* YAl3N4 (Cm), Ar interstitial defect, atomically ordered alloy: HSE06 (remark: this charge state isn't settled) nearest-neighbour Ar–N distance, charge state 0 2.50 Å